{"compound": "Ti8AlSb2", "space_group": "C2/m", "system": "(001) surface plane, 12.7 Å film", "method": "r²SCAN", "density of states within about 0.2 eV of the Fermi level [states/eV per atom]": 1.122}
{"compound": "Zr3CAs", "space_group": "Cmcm", "method": "r²SCAN", "density of states within about 0.2 eV of the Fermi level [states/eV per atom]": 0.389}